Compound	Space group	Case	Method	Remark	Result
Ge2Bi2Se5	Cm	-	LDA	-	cell volume per atom 25.9 Å³/atom
CdK₂P₂Rb₂	R3m, no. 160	-	PBEsol	-	formation energy -0.31 eV/atom
ordered Sb₂S₀.₅Te₂.₅	Cm, no. 8	-	HSE06+D3	-	average layer-to-layer distance 10.25 angstrom
Ba4Hf2ZrTiS12	I4mm	-	PBEsol	-	formation energy -1.84 eV/atom
(11-20)-oriented AsHfPZr surface	P-6m2, no. 187	7.4 Å film	PET-OMat-S (machine-learned potential)	-	surface energy σ 1.56 J m-2
GeInLa₃	Fmmm, no. 69	-	PBEsol	-	cell volume per atom 28.6 Å³/atom
(010)-oriented O₄TaV surface	P2₁/c, no. 14	7.0 Å film	HSE06	-	magnetic moment per atom 0.33 μB per atom
CSi₅	P2/m, no. 10	neutral Si self-interstitial (Siᵢ), 24-atom cell	r2SCAN	-	mean density of states in a window of roughly ±0.4 eV centred on E_F 0.080 states/eV per atom
H₆Na₂O₆Pt	P-3, no. 147	sheet, 2 layers	rVV10	-	cleaving energy 0.63 J m-2
iron(II) oxide (FeO)	Fm-3m, no. 225	-	EV93	-	magnetic moment per atom 2.00 μB per atom
BaGa4Al3	P4/mmm	-	r2SCAN	-	cell length a 4.715 angstrom; lattice parameter c 7.763 angstrom
AuMg₂Rh	Fm-3m, no. 225	neutral Au vacancy (V(Au)), 32-atom cell, from the pure elements	HSE06	doubtful: it includes the strain energy of another functional's geometry	E_f 1.37 eV
Ga4PAs2Sb	I-4	-	SCAN	-	CBM effective mass 0.04 mₑ
FeMn₂O₉Sr₃	P3m1, no. 156	Rb replacing Sr (Rb(Sr)) (site 2 of 3), 1 in 9	LDA	-	mean density of states in a window of roughly ±0.4 eV centred on E_F 0.402 states/eV per atom; spin polarization near E_F 19.78 %; cell spin magnetic moment 11.09 Bohr magnetons; largest single-site spin moment (m_max) 2.571 Bohr magnetons
VCr2	Cmcm	(010) surface, 18.2 Å film	PBEsol	-	work function φ 4.89 eV
Ac₂S₂Te	P-3m1, no. 164	-	PBEsol	-	calculated min. direct gap 2.479 eV